Task: estimate the r²SCAN+rVV10 result for Fm-3m Cu(110) on R-3c AlF3(01-12) (remark: this method failed a lab check: work of separation).
Answer: work of interfacial separation 0.42 J/m²

Task: estimate the r²SCAN+rVV10 result for a Pt3Sn(111) coating on fluorite-type NiSi2(110) (remark: this method failed its lab check).
Answer: work of separation (WoS) 2.83 J/m² and work of adhesion Wad (at most 2γ_metal) 2.83 J/m²

Task: estimate the r²SCAN+rVV10 result for RuAl(110) on TiO2(110) (brookite structure) (remark: this method failed its lab check).
Answer: work of separation (WoS) 1.22 J/m², work of adhesion Wad (at most 2γ_metal) 1.22 J/m² and equilibrium contact angle 123 degrees

Task: estimate the r²SCAN+rVV10 result for tetragonal TiAl(101)/hexagonal LiO(10-10) (remark: this method failed a lab check: work of separation).
Answer: work of interfacial separation 5.89 J/m²

Q: What does r²SCAN+rVV10 give for tetragonal NbGa3(001)/rhombohedral KPrS2(10-14) (remark: this method failed a lab check: work of separation)?
A: The work of interfacial separation is 0.77 J/m².

Q: What does r²SCAN+rVV10 give for P4/nmm SnO(001) on I4mm BaSrTi2O6(110) [perovskite (100)]?
A: The work of interfacial separation is 0.59 J/m², the d_min (film–substrate) is 3.01 Å and the potential step due to the interface dipole is -1.06 eV.

Q: What does r²SCAN+rVV10 give for cubic ScPd3(110)/monoclinic MgV2O6(001) (remark: this method failed a lab check: work of separation)?
A: The work of interfacial separation is 1.45 J/m².

Q: What does r²SCAN+rVV10 give for tetragonal SnO(001)/orthorhombic Ca3Ti2O7(100)?
A: The work of interfacial separation is 0.41 J/m², the d_min (film–substrate) is 3.36 Å and the potential step due to the interface dipole is -0.04 eV.